First-principles data

r²SCAN+rVV10 predicts that the (112) facet of trifluorosulfonium tetrafluoroborate ((SF₃)(BF₄)) (I4̄2m) has a surface formation energy of 0.07 J m-2.
r²SCAN+U gives Ni₃Mo₂O₆ (C2/m) a ρ of 6.56 g/cm^3 and a signed distance to the hull of all other phases (positive above) of 94 meV atom⁻¹.
r2SCAN meta-GGA predicts that Cs₂K₄Pd₃C₆ (C222₁) has a magnetic moment per atom of 0.00 μ_B/atom.
HSE06 hybrid DFT predicts that ScBO3 (P21/c) has a theoretical lowest direct bandgap of 6.36 eV.